Simulation summary

Q: What does r2SCAN give for ordered Zn₇Ga₀.₅Al₀.₅ in P4/mmm?
A: The real part of the dielectric constant at a wavelength of 633 nm is -35 and the imaginary part of the dielectric constant at a wavelength of 633 nm is 4.4.

Q: What does r2SCAN give for DyTl3 in Pm-3m?
A: The real part of the dielectric constant at a wavelength of 633 nm is -20 and the imaginary part of the dielectric constant at a wavelength of 633 nm is 19.

Task: estimate the r2SCAN result for Sr₃Rh₇P₂ in R3̄m.
Answer: real part of the dielectric constant at a wavelength of 633 nm -6.9 and imaginary part of the dielectric constant at a wavelength of 633 nm 15

Q: What does r2SCAN give for LaPd₂Ge₃ in I4/mmm?
A: The real part of the dielectric constant at a wavelength of 633 nm is -2.2 and the imaginary part of the dielectric constant at a wavelength of 633 nm is 13.